DFT results

Q: What does ωB97X-D3(BJ) give for the transition state of the gas-phase ligand exchange Ti(N(CH3)2)3Cp + AlCl3 → Ti(N(CH3)2)2CpCl + Al(N(CH3)2)Cl2 (singlet path)?
A: The Ti-N distance (breaking bond) is 3.07 Å, the Ti-N Mayer bond order (breaking bond) is 0.12, the Al-Cl distance (breaking bond) is 2.25 Å, the Al-Cl Mayer bond order (breaking bond) is 0.67, the Ti-Cl distance (forming bond) is 2.49 Å and the Ti-Cl Mayer bond order (forming bond) is 0.62.